First-principles data

* fluorine-on-oxygen substitutional defect in InGaZnO$_{4}$ (amorphous, low density, 5.53 g/cm³), at an O site originally bonded to Ga at 1.90 Å, Zn at 2.02 Å, In at 2.11 Å, Zn at 2.12 Å: r2SCAN (remark: a learned potential made the glass; not checked against measurements; one site in one model; in a larger cell the conduction band may take its electrons; the ion has left its site, so it's more like an interstitial near a neutral vacancy; includes a lasting rearrangement of the glass) transition level (-/+) below E$_{c}$ -0.68 eV
* missing oxygen atom in amorphous In-Ga-Zn oxide with In, Ga and Zn in the atomic ratio 1:3:2, 168-atom sample no. 3: HISS (remark: a learned potential made the glass; not checked against measurements) E$_{C}$ − ε(+2/0) with each charge state at its lowest-energy site 0.47 eV
* O interstitial in amorphous In-Ga-Zn-O (In:Ga:Zn = 2:3:1), at a site where it rests at charge 0 as a peroxide ion, with O bonded to Ga at 1.94 Å, In at 2.25 Å, Ga at 2.29 Å, and O bonded to In at 2.21 Å, In at 2.35 Å: r2SCAN (remark: a learned potential made the glass; not checked against measurements, and a related check on crystals missed; the RPA puts such levels lower in energy; one site in one model) transition level (2-/0) below E$_{c}$ 0.91 eV